Task: estimate the r²SCAN result for PuVO4 [I41/amd].
Answer: mean atomic volume 14.2 Å³/atom

Q: What does r²SCAN give for VCrP [P-62m]?
A: The mean atomic volume is 11.8 Å³/atom.

Q: What does r²SCAN give for Na3Sn2NbN4 [P-3m1]?
A: The mean atomic volume is 14.9 Å³/atom.

Task: estimate the HSE06 result for Cs3LuCl6 [P21/c].
Answer: mean atomic volume 38.7 Å³/atom

Task: estimate the r²SCAN result for NbTc2Al [Fm-3m].
Answer: mean atomic volume 15.0 Å³/atom

Task: estimate the r2SCAN+rVV10 result for CsFe2Te3 [Cmcm].
Answer: mean atomic volume 32.7 Å³/atom

Q: What does r2SCAN+rVV10 give for LiPbBr3 [Pnma]?
A: The mean atomic volume is 26.4 Å³/atom.

Task: estimate the r2SCAN+U result for NaCuFeF6 [Pc].
Answer: mean atomic volume 12.1 Å³/atom